DFT results

Formula, Case, Method, Remark, Result
adsorbate-free Cu (111) facet, "N atom (bonded to C) of intact adsorbed CN, coverage = 1.14/nm2", PBEsol ΔSCF on r²SCAN+rVV10 geometries, "its lab check passed, but had no case like this", "E_B(N 1s) (E_F = 0, calibrated to one experimental line) 396.55 eV"
gaseous SiCl2Br, name: bromodichlorosilyl radical, ωB97X-D3(BJ), -, Hirshfeld charge q(Si) 0.27 e; q_Hirshfeld per Cl atom -0.10 e; Hirshfeld charge q(Br) -0.07 e; Hirshfeld spin population on the Si atom 0.65; Hirshfeld atomic spin population of each Cl 0.11; Hirshfeld spin population on the Br atom 0.14